Simulation summary

crystal & space group & system & method & remark & result \\
\hline
a-InGaZnO₄ (6.9 OH/nm²) & - & band of the antisymmetric Si-Cl stretch of Cl bonded to Si (3 modes per cell) at the reacting site before the step O-Si(SiCl3)Cl2* + H2O → O-Si(SiCl3)Cl(OH)* + HCl (earlier: Si2Cl6 binds at O-H and loses Cl as HCl; SiCl3 = trichlorosilyl), 1.2 nm² cell & rev-vdW-DF2 & one small patch, and a learned potential made the glass & mean length of the stretching bonds 2.064 Å \\
dissociation of adsorbed CH₂CH₂I into adsorbed CH₂CHI and H on Pt(111) & - & - & RPBE//rev-vdW-DF2 & not checked against measurements & reaction energy (each species adsorbed separately) -0.04 eV \\
bare Ru(0001) & - & band of the antisymmetric deformation of CH3 bonded to three Ru (2 modes per cell) at the reacting site after the step InMe3 → InMe2* + Me*, 1.0 nm² cell & rev-vdW-DF2 & not checked against measurements; the product may have lower forms & infrared intensity (per cell, field normal to the surface) 0.0 km/mol \\
Ru₂Al₃ & I4/mmm & Os2Al3-type structure, in tension along [110], other stresses relaxed & RPBE & past the first instability in r2SCAN & true tensile stress (at 10% tensile strain) 20.4 GPa; true tensile stress (at 12.5% tensile strain) 23.3 GPa; true tensile stress (at 15% tensile strain) 25.5 GPa; true tensile stress (at 17.5% tensile strain) 27.1 GPa; true tensile stress (at 20% tensile strain) 28.3 GPa; true tensile stress (at 22.5% tensile strain) 29.0 GPa \\
α-cristobalite SiO2(101) with 2.4 OSiMe3 and 2.4 OH per nm² & - & O atom (in O2S; bonded to S, and to Si of the surface) of reacted SO2 (turned into CH3O2S (with CH3 from the slab, on Si)), coverage 0.61 per nm² & PBEsol ΔSCF on r2SCAN+rVV10 geometries & its lab check passed, but had no case like this; one of several forms of this termination; other products may be lower & core-level O 1s binding energy (from the vacuum level of the adsorbate-free surface, calibrated to one measured line) 537.01 eV; core-level O 1s binding-energy shift (relative to the substrate's own line) -0.21 eV \\
HCOOH* → CHOH* + O* on Mo(110) precovered with 5.3 I/nm² & - & 1.12 nm² cell & harmonic transition-state theory on rev-vdW-DF2 & this method missed its lab check on clean surfaces' barriers; any barrier to entering the layer is left out & log10 of the reaction probability per collision from the gas (300 °C, if the layer doesn't block it) 0.0 \\
aqueous oxidation of the Si-As bond of SiH2(OH)-AsH2 (a cluster model of arsenic-doped silicon) by H2O2 with F⁻ & - & 3 further explicit waters, etchant at 1 mol/L, its parts already together, multistep oxidation & ωB97M-V/SMD//B3LYP-D4 & this method missed its lab check & Gibbs energy barrier at 25 °C (largest rise from the reactants or any minimum reached first) 71.4 kJ/mol; log10 of the Eyring rate per bond in s⁻¹ (25 °C, 1 mol/L of preassociated etchant) 0.3 \\
4-atom tin nucleus on the clean TiC(100) surface & - & lowest flat-lying form & r2SCAN+rVV10 & - & shortest Sn-Sn distance within the cluster 3.07 Å; shortest distance to a surface C atom 2.24 Å; net Bader charge on the cluster 0.78 e; net Hirshfeld spin moment on the cluster 0.0 μB; adhesion energy against the free cluster frozen in this shape (positive if bound) 8.20 eV \\
CH₃F adsorbed at the Si-terminated ZrSi₂(021) surface, indexed with c < a < b & - & - & detailed balance with unit sticking on optB88-vdW//rev-vdW-DF2 & the same calculation in rev-vdW-DF2 missed its lab check on binding energies & log10 of the desorption rate constant in s⁻¹ (200 °C) 11.8; log10 of the desorption rate constant in s⁻¹ (300 °C) 12.2; log10 of the desorption rate constant in s⁻¹ (400 °C) 12.5 \\
Ta (tantalum) & Im-3m & random distribution of Sb on the Ta sublattice, 12.0 per 100 lattice sites & PBEsol & - & density 16.1 g/cm³; volume change from the perfect crystal with as many sites (uncertain by 0.5 points or more) 2.4 % \\
amorphous In-Ga-O with In:Ga = 3:1 & - & In atom (bonded to 6 O at 2.08 to 2.45 Å), defect-free, quenched sample 7 & r²SCAN & such values missed their lab check, which had only other elements; a learned potential made the glass; the sign means little, as η is near 1 & quadrupole coupling C_Q of ¹¹⁵In -229 MHz; field-gradient asymmetry η 0.95 \\
reaction Al(CH3)3* → Al(CH3)2* + CH3* on Al-terminated γ-TiAl(110) precovered with 4.4 N(CH3)2 per nm² & - & 1.37 nm² cell & optB88-vdW//rev-vdW-DF2 & the same calculation in rev-vdW-DF2 missed its lab check on clean surfaces' barriers; the layer rearranges into a higher form than its reference, and a lower one may exist; the saddle has no imaginary mode on a rigid slab & reverse activation barrier from the separately adsorbed products 1.42 eV \\
elementary reaction SiH₃CH₃* → SiH₂CH₃* + H* on the Si-terminated (111) surface of C54-phase TiSi₂ at a preadsorbed F coverage of 15.4 nm⁻² & - & 1.36 nm² cell & harmonic transition-state theory on r2SCAN+rVV10//rev-vdW-DF2 & the same calculation in rev-vdW-DF2 missed its lab check on clean surfaces' barriers; the layer has a lower arrangement that the search missed; the surface itself rearranges; counts from the reactant's rearranged layer; the top may be too high, as its layer is in a higher form than the reactant's; may include a further rebuilding of the surface & log10 of the reaction probability per collision from the gas (300 °C, if the layer doesn't block it) -20.7 \\
HF₂⁻-induced Si–H bond rupture in Si(SiH₃)₃-H (a molecular model of silicon) in aqueous media & - & 1 further explicit water, etchant at 1 mol/L, associative path & PBE0-D3(BJ)/SMD//B3LYP-D4 & this method missed its lab check; no saddle was found, so a constrained structure stands in for it; with so few waters the separated reactants lie too high, so the etchant seems too reactive & Gibbs energy of the second transition state relative to the separated reactants (Si-H breaks and H transfer, 25 °C) 97.9 kJ/mol \\
SiC (silicon carbide) & F-43m & in biaxial tension in (100), equal strains in the plane, free along its normal & r²SCAN & - & volume change (at 0.8% biaxial strain) 1.1 %; volume change (at 2% biaxial strain) 2.7 %; volume change (at 4% biaxial strain) 5.2 %; volume change (at 6% biaxial strain) 7.7 %; volume change (at 8% biaxial strain) 10.1 %; volume change (at 10% biaxial strain) 12.4 % \\
a-Si₂N₂O (1.7 NH₂ nm⁻², 3.4 OH nm⁻², 3.4 NH nm⁻²) & - & etch step (*N)(*O)2Si(OH) + H2O(g) → (*N)(*O)Si(OH)2 + *OH (H2O breaking the Si-O back bond), at the Si that starts bonded to O at 1.62, O at 1.63, O at 1.63 and N at 1.71 Å, whose 1.63 Å bond breaks, 1.18 nm² cell & transition-state theory on RPBE//r2SCAN+rVV10 & r2SCAN+rVV10 missed its lab check on barriers; a higher saddle may lie on the way; its edge-sharing tetrahedra may be unusually reactive; one patch of a glass that a learned potential made; one site of one small amorphous model; the surface is metastable, as it has a lower form & log10 of the rate of crossing the barrier in s⁻¹ (from the gas at 1 Torr, per free site, 250 °C) -11.1; log10 of the rate of crossing the barrier in s⁻¹ (from the gas at 1 Torr, per free site, 600 °C) -5.9; log10 of the rate constant of crossing the barrier in s⁻¹ (from the adsorbed state, 25 °C) -15.3; log10 of the rate constant of crossing the barrier in s⁻¹ (from the adsorbed state, 250 °C) -3.1; log10 of the rate constant of crossing the barrier in s⁻¹ (from the adsorbed state, 600 °C) 3.4 \\